Calculated properties

ordered Sc₀.₄Al₀.₆N (Imm2, #44) by MACE-MPA-0 (machine-learned potential) (remark: without LO-TO splitting) -> highest phonon wavenumber at q = 0 (without LO–TO splitting) 718 cm⁻¹
WC-type MoN (P-6m2) by MS2 -> electronic density of states near the Fermi level (within about 0.2 eV) 0.549 states/eV per atom, Fermi velocity averaged over the Fermi surface 6.352 10⁵ m/s